First-principles data

When tetragonal MgIn₂SnAs₄ (I4̄2m) is calculated with r²SCAN+rVV10, the magnetization M is 0.00 μB/atom.
When Cu8Al7VO16 (R-3m) is calculated with B3LYP, the magnetization M is 0.00 μB/atom.
When orthorhombic Ho₂TeS₂ (Immm) is calculated with r2SCAN meta-GGA (remark: 4f moments left out), the magnetization M is 0.00 μB/atom.
We ran r2SCAN meta-GGA on YHfN2 (I41/amd) and found that its magnetization M is 0.00 μB/atom.